Calculated properties

rev-vdW-DF2 predicts that the band of the symmetric N-H stretch of weakly hydrogen-bonded NH2 bonded to Si (5 modes per cell) at the reacting site before the step Ru(dmbd)(CO)3 → Ru(dmbd)(CO)2* + CO (dmbd = 2,3-dimethylbutadiene) on β-phase Si3N4 (0001) surface with areal densities of 6.0 NH2/nm² and 6.0 NH/nm² (1.5 nm² cell) (remark: such values missed their lab check in r2SCAN+rVV10) has a mean harmonic wavenumber weighted by IR intensity of 3392 cm-1.